First-principles data

1. C segregated at the Σ9 (114)[1-10] symmetric tilt grain boundary in bcc Mo, 0.84 nm² per solute atom: DFT (r2SCAN) (remark: not checked against measurements) interstitial-solute surface segregation energy, bulk Mo reference, as-cleaved solute position (negative for favorable segregation) -2.24 eV